Computed values

copper(I) hexafluoroarsenate (Fm-3m); r2SCAN; field gradient Vzz (Cu) 0.00 ×10²¹ V/m²; field gradient Vzz (As) 0.00 ×10²¹ V/m²; field gradient Vzz (F) 21.8 ×10²¹ V/m²; field gradient's asymmetry (F) 0.00
Cu5Pd2Zn (Pbam); r2SCAN; field gradient Vzz (Pd) -1.84 ×10²¹ V/m²; field gradient's asymmetry (Pd) 0.10; quadrupole coupling size (Pd) 29.3 MHz; highest NQR line (Pd) 8.79 MHz; field gradient Vzz (Zn) 3.68 ×10²¹ V/m²; field gradient's asymmetry (Zn) 0.02
C16H14Cl2Cu2N2O2 (P21/c); r2SCAN+rVV10; field gradient Vzz (Cl) 8.50 ×10²¹ V/m²; field gradient's asymmetry (Cl) 0.79; quadrupole coupling size (Cl) 16.8 MHz; highest NQR line (Cl) 9.22 MHz
F5YZn (C2/c); r2SCAN; field gradient Vzz (Y) -6.65 ×10²¹ V/m²; field gradient's asymmetry (Y) 0.23; field gradient Vzz (Zn) 5.35 ×10²¹ V/m²; field gradient's asymmetry (Zn) 0.65; quadrupole coupling size (Zn) 15.8 MHz; highest NQR line (Zn) 4.42 MHz